The neutral Te vacancy in a sheet of SiBiTe₃ (30-atom cell) was studied in PBEsol (remark: doubtful), where its IP equals 5.18 eV.
The (010) facet of CaAg₂ZnF₈ (C2/m) (6.9 Å film) was studied in PBEsol, where its IP equals 7.66 eV.
The (110) facet of chalcopyrite CdSnSb₂ (13.8 Å film) was studied in HISS+SOC, where its IP equals 4.97 eV.
The (001) facet of NaO₄I (C2/c) (11.7 Å film) was studied in r2SCAN, where its IP equals 8.67 eV.
The (100) facet of TeSe (P2₁2₁2₁) (9.5 Å film) was studied in TASK, where its IP equals 4.89 eV.
The (11-20) facet of HgZn₂Te₃ (P3m1) (8.8 Å film) was studied in LDA, where its IP equals 5.37 eV.
Within LDA, the (11-20) facet of ordered In₀.₅Al₀.₅As (P3m1) (12.4 Å film) is found to have an IP of 5.16 eV.
The (11-20) facet of Li₂Ba₂SbBi (P-6m2) (12.3 Å film) was studied in r2SCAN+D4, where its IP equals 3.39 eV.